First-principles data

r2SCAN gives YScW4 (space group F-43m) a calculated band gap of 0.00 eV.

When CrCl3 (phase not stated) is measured, the refractive index is 1.64 (at 589 nm). r2SCAN+U+rVV10 shifted to the HSE06 gap gives rhombohedral CrCl3 an ordinary-ray index of refraction at a wavelength of 589 nm of 2.09 and a refractive index for 589 nm light polarised parallel to the c-axis of 2.00.